DFT results

formula; system; theory; remark; result
surface reaction AlH(CH3)2(ads) + RhCl3(ads) → AlH(CH3)2Cl(ads) + RhCl2(ads) on Al/Rh-terminated RhAl(110); -; rev-vdW-DF2; "this method puts whole depositions too far uphill; a bond is so stretched that an adsorbate may be little more than its pieces"; ΔEr (each adsorbed species calculated separately) -0.98 eV
surface decomposition of CHNH2* to CHNH* + H* on the Si termination of tetragonal-phase WSi2(112); -; r2SCAN+rVV10//rev-vdW-DF2; "not checked against measurements; the surface itself rearranges"; ΔEr (each adsorbed species calculated separately) -0.41 eV
SiOCH model surface of methylated a-SiO2 (2.8 Si-CH3/nm², 1.4 OH/nm²); reaction OH* + AcOH → OAc* + H2O (AcOH = acetic acid), 1.45 nm² periodic slab model; HSE06-D3(BJ)//r2SCAN+rVV10; "not checked against measurements; one patch of a glass that a learned potential made; the slab may have a lower form"; "E(adsorbed products) − E(separated reactants) -0.33 eV; E(separated products) − E(separated reactants) 0.06 eV; energy cost of desorbing the volatile by-product 0.39 eV"
OH-terminated amorphous HfO2 (6.7 OH nm⁻²); "reaction [C2H5S]* + HfCp(NMe2)3 → NMe2* + [C2H5S]Hf(C5H5)(NMe2)2 (HfCp(NMe2)3 = (cyclopentadienyl)tris(dimethylamido)hafnium) at a full inhibitor layer of ethanethiol (bound by EtSH + OH* → C2H5S* + H2O; 3.3 per nm²), 1.19 nm² periodic slab model"; ωB97M-V//r2SCAN+rVV10; "not checked against measurements; one patch of a glass that a learned potential made"; E(adsorbed products) − E(separated reactants) -0.75 eV
the reaction Al(N(CH3)2)2* + TiI4* → Al(N(CH3)2)2I* + TiI3* on Al-terminated γ-TiAl(110); -; rev-vdW-DF2; "this method puts whole depositions too far uphill; an adsorbed state has a lower form, perhaps behind a barrier"; ΔEr (each adsorbed species calculated separately) -1.62 eV
*Al(C2H5)(CH3O) → *Al(CH3O) + *C2H5 on the Al-terminated (110) facet of Al3Ta; -; optB88-vdW//rev-vdW-DF2; this method puts whole depositions too far uphill; ΔEr (each adsorbed species calculated separately) 0.83 eV
CH2N* → HCN* + H* on the Mo/N-terminated β-Mo2N(001) surface; -; r2SCAN+rVV10//rev-vdW-DF2; not checked against measurements; ΔEr (each adsorbed species calculated separately) 0.03 eV
surface reaction CH2N_ads → HCN_ads + H_ads on NiSi(010) terminated by both Ni and Si atoms (axis convention b < a < c); -; RPBE//rev-vdW-DF2; not checked against measurements; ΔEr (each adsorbed species calculated separately) 0.02 eV
TiSi2(131) surface step SiHCl2(ad) → SiCl2(ad) + H(ad) (Strukturbericht C54, Si/Ti-terminated, cell edges a < b < c); -; RPBE//rev-vdW-DF2; not checked against measurements; ΔEr (each adsorbed species calculated separately) -0.33 eV
the reaction CH4* → CH3* + H* on Ru(0001) precovered with 5.9 I per nm²; 1.02 nm² cell; RPBE//rev-vdW-DF2; not checked against measurements; ΔEr (each adsorbed species calculated separately) 0.74 eV
surface reaction SiI(ads) → I(ads) + Si(ads) on Mo(321); -; RPBE//rev-vdW-DF2; not checked against measurements; ΔEr (each adsorbed species calculated separately) -1.92 eV
reaction of Co(tmeda)Cl2* with Al(C2H5)2* to form Co(tmeda)Cl* and Al(C2H5)2Cl* on Al/Co-terminated CoAl(110); tmeda: tetramethylethylenediamine; RPBE//rev-vdW-DF2; "this method puts whole depositions too far uphill; may include the slab's own magnetism"; ΔEr (each adsorbed species calculated separately) -0.58 eV
H/Si(001)-(2×1) with one subsurface C atom under the active site; reaction H* + H* → H2(g) (recombinative desorption) at the two atoms of one dimer (Si-H and Si-H), 2.36 nm² simulation cell; rev-vdW-DF2//r2SCAN+rVV10; not checked against measurements; "reaction energy with products at infinite separation 2.01 eV; ΔE_rxn (adsorbed products, before desorption) 1.93 eV; energy needed to release the adsorbed product into the gas phase 0.07 eV"
otherwise bare Si(001)-2×1 surface with rebonded SB-type steps; reaction H* + H* → H2(g) (recombinative desorption) at the two atoms of the upper terrace's last dimer (Ge-H and Ge-H), 4.73 nm² simulation cell; r2SCAN+rVV10; "not checked against measurements; a structure isn't fully relaxed; the steps were kept buckled, though a level form with spins is lower in some methods"; "reaction energy with products at infinite separation 1.27 eV; ΔE_rxn (adsorbed products, before desorption) 1.22 eV; energy needed to release the adsorbed product into the gas phase 0.05 eV"
surface reaction Nb(CH3)2* + H* → Nb(CH3)* + CH4* on the Si-terminated NbSi2(10-12) surface; -; RPBE//rev-vdW-DF2; "this method puts whole depositions too far uphill; a bond is so stretched that an adsorbate may be little more than its pieces"; ΔEr (each adsorbed species calculated separately) -0.58 eV
OH-terminated amorphous Al2O3 (7.2 OH nm⁻²); "reaction HfCpCl3 → Hf(C5H5)Cl2* + Cl* (with one of the surface's OH pulled off it and onto the Hf in the product's settled form; HfCpCl3 = trichloro(cyclopentadienyl)hafnium), 1.11 nm² periodic slab model"; r2SCAN+rVV10; "not checked against measurements; one patch of a glass that a learned potential made; other bonds change too; the slab has a lower form"; energy of the adsorbed products relative to the separated reactants, with surface annealing -1.46 eV